DFT results

PET-MAD-S 1.6+D3(BJ) (machine-learned potential) gives K3YCl6 [#148] a Hill shear modulus of 5.49 GPa, a polycrystalline Young's modulus (Hill) of 14.88 GPa, a second-order elastic constant C11 of 32.09 GPa, a second-order elastic constant C12 of 17.02 GPa, a second-order elastic constant C13 of 11.82 GPa and a second-order elastic constant C33 of 18.30 GPa.
PBEsol predicts that YWN3 [#12] has a Hill shear modulus of 69.25 GPa, a polycrystalline Young's modulus (Hill) of 181.8 GPa, a Poisson's ratio ν_H in the Hill approximation of 0.313, a longitudinal sound velocity v_l (polycrystalline) of 5.860 km/s and a transverse acoustic velocity v_T in polycrystalline form of 3.059 km/s.
PBEsol predicts that Al8P5BiAs2 [#6] has a Hill shear modulus of 40.13 GPa, a polycrystalline Young's modulus (Hill) of 102.3 GPa, a largest normal-mode wavenumber at the simulation cell's Brillouin-zone center of 437.4 cm-1, an enthalpy of mixing ΔH_mix from the Pm end members Al8P5As3 and Al8P5Bi3 of 9.178 meV per atom, a Poisson's ratio ν_H in the Hill approximation of 0.274 and a longitudinal sound velocity v_l (polycrystalline) of 6.148 km/s.
SevenNet-l3i5 (machine-learned potential) predicts that YCuAs2 [#139] has a Hill shear modulus of 40.78 GPa, a polycrystalline Young's modulus (Hill) of 107.2 GPa, a second-order elastic constant C11 of 168.9 GPa, a second-order elastic constant C12 of 63.63 GPa, a second-order elastic constant C13 of 69.23 GPa and a second-order elastic constant C33 of 129.1 GPa.
r²SCAN gives Ag2GaAlO4 [#82] (remark: doubtful: the cell is unstable against strain in DFT) a Hill shear modulus of 20.34 GPa, a polycrystalline Young's modulus (Hill) of 57.81 GPa, a second-order elastic constant C11 of 157.0 GPa, a second-order elastic constant C12 of 122.5 GPa, a second-order elastic constant C13 of 107.5 GPa and a second-order elastic constant C33 of 127.7 GPa.
MACE-MPA-0 (machine-learned potential) predicts that antiperovskite Ba3SnO has a Hill shear modulus of 24.14 GPa, a polycrystalline Young's modulus (Hill) of 60.39 GPa, a second-order elastic constant C11 of 73.85 GPa, a second-order elastic constant C12 of 23.67 GPa, a second-order elastic constant C44 of 23.53 GPa and a Poisson's ratio ν_H in the Hill approximation of 0.251.
SevenNet-l3i5 (machine-learned potential) gives V2CoPd [#123] a Hill shear modulus of 49.31 GPa, a polycrystalline Young's modulus (Hill) of 136.4 GPa, a second-order elastic constant C11 of 260.4 GPa, a second-order elastic constant C12 of 123.6 GPa, a second-order elastic constant C13 of 172.1 GPa and a second-order elastic constant C33 of 329.9 GPa.
EAM (force field) gives Co2PdNi [#119] a Hill shear modulus of 55.56 GPa, a polycrystalline Young's modulus (Hill) of 150.0 GPa, a second-order elastic constant C11 of 203.6 GPa, a second-order elastic constant C12 of 150.5 GPa, a second-order elastic constant C13 of 146.2 GPa and a second-order elastic constant C33 of 206.3 GPa.
PET-OMat-S (machine-learned potential) predicts that Mg2In7 [#162] has a Hill shear modulus of 8.62 GPa, a polycrystalline Young's modulus (Hill) of 23.86 GPa, a second-order elastic constant C11 of 41.94 GPa, a second-order elastic constant C12 of 26.63 GPa, a second-order elastic constant C13 of 28.32 GPa and a second-order elastic constant C33 of 67.87 GPa.
PET-MAD-S 1.6 (machine-learned potential) predicts that Hf3Rh2PdGaAl2 [Amm2] has a Hill shear modulus of 67.05 GPa, a polycrystalline Young's modulus (Hill) of 175.5 GPa, a Poisson's ratio ν_H in the Hill approximation of 0.308, a longitudinal sound velocity v_l (polycrystalline) of 4.763 km/s, a transverse acoustic velocity v_T in polycrystalline form of 2.507 km/s and a Debye temperature from elastic wave velocities of 325.9 K.
PET-OMat-S (machine-learned potential) predicts that Ag10Cu3Au [#6] has a Hill shear modulus of 24.19 GPa, a polycrystalline Young's modulus (Hill) of 66.96 GPa, a largest normal-mode wavenumber at the simulation cell's Brillouin-zone center of 204.5 cm-1, an enthalpy of mixing ΔH_mix from the R-3m end members Ag5Cu2 and Ag5Au2 of -12.95 meV per atom, a Poisson's ratio ν_H in the Hill approximation of 0.384 and a longitudinal sound velocity v_l (polycrystalline) of 3.503 km/s.
PET-OMAD-S (machine-learned potential) predicts that SnGe4SSe4 [#160] has a Hill shear modulus of 25.90 GPa, a polycrystalline Young's modulus (Hill) of 65.05 GPa, a second-order elastic constant C11 of 95.00 GPa, a second-order elastic constant C12 of 27.03 GPa, a second-order elastic constant C13 of 33.43 GPa and a second-order elastic constant C33 of 45.50 GPa.
MACE-MPA-0 (machine-learned potential) predicts that Ca3InO [P63/mmc] has a Hill shear modulus of 12.30 GPa, a polycrystalline Young's modulus (Hill) of 33.14 GPa, a second-order elastic constant C11 of 69.69 GPa, a second-order elastic constant C12 of 34.57 GPa, a second-order elastic constant C13 of 7.74 GPa and a second-order elastic constant C33 of 86.96 GPa.
PET-OMat-S (machine-learned potential) predicts that Mn4ZnGaC2 [#187] has a Hill shear modulus of 85.93 GPa, a polycrystalline Young's modulus (Hill) of 217.3 GPa, a second-order elastic constant C11 of 265.0 GPa, a second-order elastic constant C12 of 92.42 GPa, a second-order elastic constant C13 of 104.3 GPa and a second-order elastic constant C33 of 252.0 GPa.
MACE-MPA-0 (machine-learned potential) gives Al3B4N6As [#160] a Hill shear modulus of 90.87 GPa, a polycrystalline Young's modulus (Hill) of 239.3 GPa, a second-order elastic constant C11 of 341.0 GPa, a second-order elastic constant C12 of 189.6 GPa, a second-order elastic constant C13 of 115.6 GPa and a second-order elastic constant C33 of 433.8 GPa.
SevenNet-l3i5+D3(BJ) (machine-learned potential) predicts that CsLiTeBr6 [#149] has a Hill shear modulus of 4.63 GPa, a polycrystalline Young's modulus (Hill) of 12.17 GPa, a second-order elastic constant C11 of 20.70 GPa, a second-order elastic constant C12 of 8.92 GPa, a second-order elastic constant C13 of 8.16 GPa and a second-order elastic constant C33 of 11.57 GPa.
PET-MAD-S 1.6+D3(BJ) (machine-learned potential) gives Zn2SnGeS6 [#146] a Hill shear modulus of 16.41 GPa, a polycrystalline Young's modulus (Hill) of 44.21 GPa, a largest normal-mode wavenumber at the simulation cell's Brillouin-zone center of 377.5 cm-1, an enthalpy of mixing ΔH_mix from the R-3 end members ZnGeS3 and ZnSnS3 of 7.161 meV per atom and a Poisson's ratio ν_H in the Hill approximation of 0.347.
PET-OMat-S (machine-learned potential) predicts that Cs2GeCl5I [I4mm] has a Hill shear modulus of 4.44 GPa, a polycrystalline Young's modulus (Hill) of 11.29 GPa, a second-order elastic constant C11 of 16.49 GPa, a second-order elastic constant C12 of 4.48 GPa, a second-order elastic constant C13 of 5.60 GPa and a second-order elastic constant C33 of 10.71 GPa.
PET-OMAD-S (machine-learned potential) gives LaTaSi3 [#194] a Hill shear modulus of 69.47 GPa, a polycrystalline Young's modulus (Hill) of 175.6 GPa, a second-order elastic constant C11 of 237.3 GPa, a second-order elastic constant C12 of 94.69 GPa, a second-order elastic constant C13 of 58.05 GPa and a second-order elastic constant C33 of 223.5 GPa.
MACE-MPA-0 (machine-learned potential) gives La2PtPdAsP [#8] a Hill shear modulus of 35.77 GPa, a polycrystalline Young's modulus (Hill) of 95.78 GPa, a largest normal-mode wavenumber at the simulation cell's Brillouin-zone center of 275.4 cm-1, an enthalpy of mixing ΔH_mix from the P-6m2 end members La2PtPdP2 and La2PtPdAs2 of 0.302 meV per atom, a Poisson's ratio ν_H in the Hill approximation of 0.339 and a longitudinal sound velocity v_l (polycrystalline) of 4.133 km/s.
PET-OMat-S (machine-learned potential) predicts that MnPdPt3Zn3 [#47] has a Hill shear modulus of 60.02 GPa, a polycrystalline Young's modulus (Hill) of 160.1 GPa, a largest normal-mode wavenumber at the simulation cell's Brillouin-zone center of 213.9 cm-1, an enthalpy of mixing ΔH_mix from the Pmmm end members MnPd4Zn3 and MnPt4Zn3 of -11.19 meV per atom, a Poisson's ratio ν_H in the Hill approximation of 0.334 and a longitudinal sound velocity v_l (polycrystalline) of 4.253 km/s.
MACE-MPA-0 (machine-learned potential) predicts that Sc6MnZnN2 [R32] has a Hill shear modulus of 44.09 GPa, a polycrystalline Young's modulus (Hill) of 115.1 GPa, a largest normal-mode wavenumber at the simulation cell's Brillouin-zone center of 391.4 cm-1, a Poisson's ratio ν_H in the Hill approximation of 0.306, a longitudinal sound velocity v_l (polycrystalline) of 6.202 km/s and a transverse acoustic velocity v_T in polycrystalline form of 3.281 km/s.
EAM (force field) gives Fe4Co6Ni5Pd [#1] a Hill shear modulus of 54.95 GPa, a polycrystalline Young's modulus (Hill) of 147.7 GPa, a largest normal-mode wavenumber at the simulation cell's Brillouin-zone center of 306.5 cm-1, a Poisson's ratio ν_H in the Hill approximation of 0.344, a longitudinal sound velocity v_l (polycrystalline) of 5.101 km/s and a transverse acoustic velocity v_T in polycrystalline form of 2.489 km/s.
MACE-MPA-0 (machine-learned potential) gives Ti3Ir2NiGa3 [#189] a Hill shear modulus of 64.69 GPa, a polycrystalline Young's modulus (Hill) of 169.1 GPa, a second-order elastic constant C11 of 241.0 GPa, a second-order elastic constant C12 of 115.6 GPa, a second-order elastic constant C13 of 107.3 GPa and a second-order elastic constant C33 of 186.3 GPa.